First-principles data

Formula, Space group, System, Theory, Remark, Result
ordered PbZr0.5Ti0.5O3, R3m, Cl interstitial defect, DD-RSH-CAM, this charge state isn't settled, dNN(Cl–Ti) at q = -1 2.44 angstrom
rhombohedral BaO3Ti, -, Cl dopant on an O site, HSE, this charge state isn't settled, "dNN(Cl–Ti) at q = +1 2.36 angstrom; Δr(Cl) from the lattice site, q = +1 0.06 angstrom; dNN(Cl–Ti) at q = 0 2.34 angstrom; Δr(Cl) from the lattice site, q = 0 0.05 angstrom"